DFT results

| Crystal | Symmetry | Theory | Remark | Enthalpy of formation [eV per atom] |
|---|---|---|---|---|
| ScAl6BN8 | P3m1 | r2SCAN | - | -1.43 |
| Zr3Ta4C7 | R3m, No. 160 | PBEsol | - | -0.81 |
| Ta2AlC MAX phase | - | r²SCAN+SOC | - | -0.62 |
| Sc4PtZnAlGa | R3m, No. 160 | MS-PBEl | doubtful: it includes the strain energy of another functional's geometry | -0.69 |
| Cd3Zn2STe4 | Cm, No. 8 | r2SCAN | - | -0.61 |
| SrCu3Al2 | P6/mmm, No. 191 | MS-PBEl | - | -0.20 |
| Mo4Ru5Al | P4/mmm, No. 123 | BEEF-vdW | - | -0.09 |
| CoIn2Si2 | C2/m, No. 12 | LDA | doubtful: it includes the strain energy of another functional's geometry | -0.03 |
| YZrN2 | P4/mmm | RPA@r²SCAN | - | -1.85 |
| Ga3BN2P2 | P3m1, No. 156 | LAK | - | -0.36 |
| TaNb2W4Cr | R-3m, No. 166 | MACE-MPA-0 (machine-learned potential) | - | -0.01 |
| Cu3GeO4 | I-42m | PBEsol | - | -0.82 |